We ran WC on Y8Si5C in I-4 (-1.2% biaxial strain in the (001) plane) and found that its density of states within about 0.4 eV of the Fermi level is 0.422 states/eV per atom.

We ran r²SCAN+SOC on HfTi2 in P6/mmm (on the lattice of HfZr2) and found that its density of states within about 0.2 eV of the Fermi level is 0.977 states/eV per atom and its mean Fermi velocity is 1.799 10⁵ m/s.

We ran HSE on HfNbSi2C4 in P3m1 (-0.75% biaxial strain in the (0001) plane) and found that its volume is 12.5 Å³ per atom.

When tetragonal Ba3 Bi2 O5 Se1 in P4/mmm, tetragonal is calculated with rMGGAC, the mean electron mass is 0.25 electron masses.

When PdGa in Pnma is calculated with GGA-PBEsol, the lowest optical phonon at the zone centre (negative if imaginary) is 71.03 cm⁻¹.

We ran HSE on cubic Ba2 O6 Ru1 Zn1 in Fm3̄m, cubic (-2% [111] uniaxial strain) (remark: not the ground state) and found that its net moment is 0.20 μB per atom.

We ran HSE on zinc-blende HgSe in F4̄3m, cubic (ε_biax = -2% in the (111) plane) and found that its energy relative to the unstrained cell is 7.053 meV/atom and its mean in-plane stress, positive in tension is -1.785 GPa.

When PNO in Cc (+3% biaxial strain in the (001) plane) is calculated with HSE06+BSE, the binding energy of the lowest direct exciton is 1.503 eV, the energy of the lowest bright exciton is 5.854 eV and the refractive index at 589 nm with excitons is 1.841.

We ran GGA-PBEsol on TaPdNi2Ge2 in P4mm (remark: without LO-TO splitting) and found that its top optical phonon is 286 cm⁻¹.

When rhombohedral As1 O1 Y1 Zn1 in R3̄m, rhombohedral is calculated with r²SCAN+D3(BJ), the hole mass (harmonic mean over directions) is 0.310 m_e.

We ran HSE on hexagonal Cu1 In1 in P6₃/mmc, hexagonal (at 10 gigapascals) (remark: without LO-TO splitting) and found that its top optical phonon is 282 cm⁻¹.

When cubic Au1 F6 Pd1 Rb2 in Fm3̄m, cubic is calculated with PBEsol+DMFT, the calculated band gap is 0.00 eV.

We ran optB88-vdW on rhombohedral Au1 Zn1 in R3̄m, rhombohedral (superlattice with 1/1 periodicity) and found that its density of states within about 0.4 eV of the Fermi level is 0.305 states/eV per atom.

We ran PET-MAD-S 1.6+D3(BJ) (machine-learned potential) on rhombohedral Bi1 Br1 Ca1 Sr1 in R3m, rhombohedral and found that its volume is 34.2 Å³ per atom.

We ran r²SCAN+SOC on orthorhombic B4 Ti1 V1 in Immm, orthorhombic and found that its volume is 8.1 Å³ per atom.

We ran PET-OMat-S (machine-learned potential) on monoclinic ordered In₀.₂₅Ga₀.₂₅Al₀.₅Sb₀.₂₅As₀.₇₅ in Cm, monoclinic and found that its longitudinal speed of sound in a polycrystal is 4.601 km/s, its transverse speed of sound in a polycrystal is 2.632 km/s and its elastic Debye temperature is 291.6 K.

When tetragonal ordered Rb₀.₅Na₀.₅BeP in P4mm, tetragonal is calculated with r²SCAN, the volume is 19.9 Å³ per atom.

When LiTaO2 in P63/mmc is calculated with r²SCAN, the energy of formation is -2.59 eV per atom.

We ran GGA-PBEsol on InAl2BAs4 in P3m1 and found that its bulk modulus is 73 GPa.

We ran LDA on orthorhombic Hg1 Pb2 Sn2 Te5 in Imm2, orthorhombic and found that its volume is 30.2 Å³ per atom.

When monoclinic ordered KGa₀.₅Al₀.₅O₂ in P2/m, monoclinic is calculated with HISS+SOC, the lowest optical phonon at the zone centre (negative if imaginary) is 133.9 cm⁻¹.

When TaZrCN in P63mc is calculated with MACE-MPA-0 (machine-learned potential), the energy of formation is -1.03 eV per atom.

We ran GGA-PBEsol on monoclinic Pb3 S2 Sn2 Te3 in Cm, monoclinic and found that its mean distance from the Pb site to its first shell of neighbours is 3.130 Å.

We ran LDA (VWN) on hexagonal Ir3 Rh3 V2 in P6̄m2, hexagonal and found that its density of states within about 0.2 eV of the Fermi level is 0.511 states/eV per atom.